{"compound": "NiAs-type ZrTe", "space_group": "P63/mmc, #194", "method": "PBE", "DOS within ~0.4 eV of E_F [states/eV per atom]": 0.453}
{"compound": "intermetallic BiCu", "space_group": "P63/mmc, #194", "system": "neutral Bi monovacancy, 32-atom host supercell", "method": "r2SCAN", "remark": "doubtful", "DOS within ~0.4 eV of E_F [states/eV per atom]": 0.385}
{"compound": "AlVC2", "space_group": "P3m1", "system": "Mo substituting for V (4-fold site), 1 in 8", "method": "PBEsol", "DOS within ~0.4 eV of E_F [states/eV per atom]": 0.345}
{"compound": "HfW2TiO8", "space_group": "Cmmm", "method": "r2SCAN", "DOS within ~0.4 eV of E_F [states/eV per atom]": 0.392}